Ni2Ti in Fd-3m, cubic by r2SCAN+rVV10 -> E_f -0.35 eV per atom
BiSbNb2O8 in Cm, monoclinic by SevenNet-0 (machine-learned potential) -> E_f -2.07 eV per atom
Al2CoRh in Fm-3m, cubic by PBEsol -> E_f -0.81 eV per atom
Sn3Si2 in I4_1/amd, tetragonal by r2SCAN -> E_f 0.16 eV per atom
Cd5ZnS4Se2 in P3m1 by r2SCAN -> E_f -0.80 eV per atom
InNi2Au in I-4m2, tetragonal by optB88-vdW -> E_f -0.04 eV per atom
BaPtAu4 in Cmmm by PET-OMat-S (machine-learned potential) -> E_f -0.50 eV per atom
CdBr3 in C2, monoclinic by GAM -> E_f -0.76 eV per atom
AlGaNiPd in P4mm, tetragonal by SevenNet-l3i5 (machine-learned potential) (remark: doubtful: it relaxed to a cell whose proportions differ from the given one's by over 8%) -> E_f -0.62 eV per atom
NiAgP in F-43m, cubic by PBEsol -> E_f 0.03 eV per atom
Ga4Pd4Nb3Zr in Cm, monoclinic by PBEsol -> E_f -0.53 eV per atom
AgCsF2 in R-3m, rhombohedral by RPA@r2SCAN -> E_f -1.91 eV per atom
AlNiO3 in R-3, rhombohedral by r2SCAN -> E_f -2.10 eV per atom
chalcopyrite CdGeAs2 in I-42d by HSE06 -> E_f -0.16 eV per atom; vs expt.: formation enthalpy -64.8 kJ/mol
AuCs2I in P4/mmm, tetragonal by WC -> E_f -0.93 eV per atom
Al4In2N5P in P3m1, trigonal by PET-OMat-S (machine-learned potential) -> E_f -0.69 eV per atom
NbZrTa2N4 in Pmm2 by r2SCAN -> E_f -1.41 eV per atom
Ag2AuHf in I4/mmm, tetragonal by HSE06 -> E_f -0.09 eV per atom
Al3Cu4W in P4/mmm, tetragonal by PET-OMat-S (machine-learned potential) -> E_f -0.05 eV per atom
Ni3Pt3Ge2Si in P-62m, hexagonal by PBEsol -> E_f -0.51 eV per atom
Li7Sb in P-6m2 by r2SCAN+SOC -> E_f -0.28 eV per atom
Ca2LaTaO6 in C2/m by AM05 -> E_f -3.16 eV per atom
Cu2AlGa3O8 in R-3m by r2SCAN -> E_f -1.85 eV per atom
BiSnF5 in C2/c, monoclinic by SevenNet-0 (machine-learned potential) -> E_f -2.32 eV per atom
La4RuAu in Cmmm by PBEsol -> E_f -0.24 eV per atom
Zn4La4As3P in Imm2, orthorhombic by PET-OMat-S (machine-learned potential) -> E_f -0.85 eV per atom
Y5Si in C2/m, monoclinic by r2SCAN -> E_f -0.13 eV per atom
Hf2Cr3Pt in R-3m by PBEsol -> E_f -0.33 eV per atom
CuWTa2 in Fm-3m, cubic by RPA@r2SCAN -> E_f 0.12 eV per atom
Ga3Cd3Sb3SeS2 in Cm, monoclinic by r2SCAN -> E_f -0.51 eV per atom
AlAg2BO4 in I-4, tetragonal by r2SCAN -> E_f -1.86 eV per atom
Ga3Sc2N5 in Imm2, orthorhombic by r2SCAN -> E_f -1.08 eV per atom